We ran r²SCAN on BaCaTi₂O₆ (space group Amm2) ((010) in-plane biaxial strain of -1.5%) and found that its maximum first-shell bond length around calcium is 2.825 Å and its (010) out-of-plane strain is 0.789 %.